Simulation summary

Compound, Space group, System, Method, Remark, Result
monoclinic ordered Ba0.5Sr0.5In2O4, No. 6, under 8 GPa, r2SCAN, -, hole conductivity effective mass (directional harmonic mean) 1.412 m_0
monoclinic Sc2SSe2, No. 12, -, r2SCAN, -, hole conductivity effective mass (directional harmonic mean) 0.435 m_0
YOI, R-3m, +2.4% biaxial strain in the (0001) plane, LDA, -, hole conductivity effective mass (directional harmonic mean) 0.811 m_0
trigonal Fr2KI3, No. 164, "P3m1 site ordering, fraction of unlike pairs = 33%", r2SCAN, -, "hole conductivity effective mass (directional harmonic mean) 1.984 m_0; E_rel (reference: P-3m1 ordering, 33% unlike pairs) 0.004 meV per atom"
orthorhombic ordered K2LiAl0.5Ga0.5P2, No. 23, biaxially strained by -1.5% in the (001) plane, r2SCAN, doubtful, hole conductivity effective mass (directional harmonic mean) 2.175 m_0
rhombohedral InBiSe2, No. 160, +1.5% axial strain along [1-100] at fixed cross-section, rVV10, -, hole conductivity effective mass (directional harmonic mean) 0.143 m_0; E(ε) − E(0) 1.146 meV per atom; tension-positive uniaxial stress 0.793 GPa
CsRbMnF5, Pmmm, -, r2SCAN, doubtful, hole conductivity effective mass (directional harmonic mean) 1.614 m_0
C2H4O2SSe, Pc, at 4.5 GPa, LDA, -, hole conductivity effective mass (directional harmonic mean) 1.153 m_0
rock-salt SrO, -, -, PBEsol, -, hole conductivity effective mass (directional harmonic mean) 0.820 m_0
triclinic ordered AlSBr0.25Cl0.25I0.5, No. 1, -, HSE06+D3, doubtful, hole conductivity effective mass (directional harmonic mean) 0.708 m_0
Hf3GeO8, Cmmm, -, PBEsol, doubtful, hole conductivity effective mass (directional harmonic mean) 0.785 m_0
trigonal Mg5HgS4Te2, No. 156, -, r2SCAN, -, hole conductivity effective mass (directional harmonic mean) 0.512 m_0